DFT results

* SnHf2SiO8 [I-4m2]: MACE-MPA-0 (machine-learned potential) bulk modulus B 198 GPa
* CdLiP [P63mc]: GGA-PBEsol mean atomic volume 18.1 Å3/atom
* HfZrZnGa [F222]: GGA-PBEsol electronic density of states near the Fermi level (within about 0.4 eV) 0.660 states/eV per atom
* Ga2InSc3N6 [P3m1]: GGA-PBEsol effective mass of electrons 0.32 m0
* AlCdPSe [R3m]: GGA-PBEsol effective mass of electrons 0.12 m0
* beta-cristobalite-type GeO2 [I-42d], +3% (001) biaxial strain, out-of-plane dimension fixed: r²SCAN total energy per atom referenced to zero strain 3.622 meV/atom, average in-plane normal stress (+ tensile, − compressive) 1.580 GPa
* K2MgH3F [Immm], at 1.5 GPa: r²SCAN lattice parameter a 3.914 Å, lattice parameter b 4.019 Å, cell parameter along the c axis 13.17 Å, calculated density 1.996 g/cm3, mean NN distance 2.183 Å, shortest center-to-vertex distance in the F coordination polyhedron 2.009 Å
* SnCa2GeS4 [P2/m]: SevenNet-l3i5 (machine-learned potential) GH 29.78 GPa, polycrystalline Young's modulus (Hill) 75.05 GPa, Voigt-Reuss-Hill Poisson ratio ν_VRH 0.260, polycrystalline longitudinal sound velocity 5.112 km s⁻¹, vt (polycrystal) 2.911 km s⁻¹, Debye temperature from elastic wave velocities 335.8 K